| Compound | Space group | Case | Functional | Calculated band-gap energy [eV] |
|---|---|---|---|---|
| Sc4Sb3Se | No. 65 | +1% biaxial strain parallel to (001) | DFT-HSE06 | 0.00 |
| Si3CSe8 | No. 5 | - | DFT-PBEsol | 1.45 |
| Ba2CN2Cl2 | No. 12 | at the lattice parameters of Eu2CN2Cl2 | DFT-r2SCAN | 4.42 |
| ZrNi2Ge | No. 194 | +0.8% biaxial strain parallel to (0001) | DFT-r2SCAN | 0.00 |
| In2PSb | No. 115 | under 6 GPa pressure | HSEsol | 0.00 |
| C3H5N5 | No. 14 | under 4 GPa pressure | DD-RSH-CAM | 6.41 |
| Ag2PtF6 | P-3m1 | - | GW (G0W0@PBE) | 3.93 |
| IrSnTe | No. 14 | - | DFT-HSE06 | 0.94 |
| Pb2SnZnTe4 | No. 123 | under 6 GPa pressure | DFT-PBEsol | 0.00 |
| NbCoCu4 | No. 216 | biaxially strained by +3% in the (001) plane, cell otherwise fixed | DFT-HSE06 | 0.00 |
| HfSnO4 | No. 129 | - | DFT-HSE06 | 2.70 |
| Ba3Mg6Pt3Ag2Au | No. 42 | -3% biaxial strain parallel to (010) | DFT-HSE06 | 0.00 |